Computed values

[transition-state theory on rev-vdW-DF2//r2SCAN+rVV10] slab of Ge(110) whose top-layer atoms are each capped with one H, etch step (*Ge)(*GeH)2Ge(OCH3) + HCl(g) → (*Ge)(*GeH)GeCl(OCH3) + *GeH2 (HCl breaking the Ge-Ge chain bond), 1.36 nm² supercell (remark: r2SCAN+rVV10 missed its lab check on barriers): log base 10 of the number of barrier crossings per second per open site from the gas at 25 °C and 1 Torr = -19.6, log base 10 of the number of barrier crossings per second per open site from the gas at 250 °C and 1 Torr = -9.9, log base 10 of the number of barrier crossings per second per open site from the gas at 600 °C and 1 Torr = -4.6, base-10 logarithm of the first-order rate constant in s⁻¹ for reaction of the adsorbed reactant at 25 °C = -15.1, base-10 logarithm of the first-order rate constant in s⁻¹ for reaction of the adsorbed reactant at 250 °C = -3.1, base-10 logarithm of the first-order rate constant in s⁻¹ for reaction of the adsorbed reactant at 600 °C = 3.3